With r²SCAN+U, we obtain for monoclinic Ba₂V₃O₉ [P2₁, no. 4] a shear modulus of 31 GPa and a Young's modulus of 77 GPa.
With r²SCAN+rVV10, against HSE06's band edges, we obtain for Na on Cd's site in Mg4CdTe5 [P3m1] a defect's acceptor level, above the valence-band top of 0.54 eV and a defect's deepest level, from the nearer band edge of 0.54 eV.